Calculated properties

Compound, Case, Theory, Remark, Migration activation energy of Si monovacancies along [001] [eV]
Si self-diffusion along the Σ5 (310)[001] symmetric tilt grain boundary in diamond-cubic Si, charge 0, DD-PBE0, not checked against measurements; not relaxed in its magnetic state; a lower path may exist, 1.74